Simulation summary

Compound; Symmetry; System; Theory; Remark; Result
AuAg4Al(100); #65; 7.8-Å-thick slab; WC; -; work function φ 4.31 eV
InAlAsSb; #59; neutral point defect In_As, 32-site supercell, all Δμ = 0 relative to the elemental phases; DFT-LDA; doubtful: it includes the strain energy of another functional's geometry; E_f 0.04 eV
ScNbC2; #194; point defect W_Sc, site fraction 1/8; r2SCAN+SOC; doubtful: it includes the strain energy of another functional's geometry; energy of substitution 0.83 eV
potassium hexafluorogermanate(110); #225; 8.7-Å-thick slab; WC; -; electron affinity (EA) 2.01 eV